Computed values

Rh<sub>3</sub>Ga, (111)-cut slab, ca. 13 Å thick | HSE12s | average DOS within approximately ±0.2 eV of the Fermi level: 0.637 states/eV per atom
rhombohedral Co<sub>2</sub>AgSn<sub>4</sub> in R-3m, No. 166, (10-11)-oriented surface, 10.7 Å thick film | LDA | average DOS within approximately ±0.2 eV of the Fermi level: 0.765 states/eV per atom
tetragonal Ni<sub>4</sub>Cu<sub>3</sub>Al in I4/mmm, No. 139, (100)-oriented surface, 7.2 Å thick film | HSE06 | average DOS within approximately ±0.2 eV of the Fermi level: 0.319 states/eV per atom
TiMoAl2 in Imm2, (010) surface, 8.4 Å film | HSE03 | average DOS within approximately ±0.2 eV of the Fermi level: 0.565 states/eV per atom
monoclinic CaY<sub>3</sub>Bi<sub>4</sub> in P2/c, No. 13, (110)-oriented surface, 11.2 Å thick film | GGA-PBEsol (remark: doubtful) | average DOS within approximately ±0.2 eV of the Fermi level: 0.634 states/eV per atom
MgTiCuIn, (110)-cut slab, thickness ≈ 11 Å, Ga substituted for the outermost In | GGA-PBEsol | average DOS within approximately ±0.2 eV of the Fermi level: 0.771 states/eV per atom | spin polarisation of the electronic states near the Fermi level: 8.23 % | maximum atom-resolved spin moment: 0.525 μB
MgSc4Ag, (101) film, about 13 Å thick, with Zr for the outermost Sc | EV93 | average DOS within approximately ±0.2 eV of the Fermi level: 1.376 states/eV per atom
half-Heusler ScPtSn, (110)-oriented surface, 11.2 Å thick film | WC | average DOS within approximately ±0.2 eV of the Fermi level: 0.708 states/eV per atom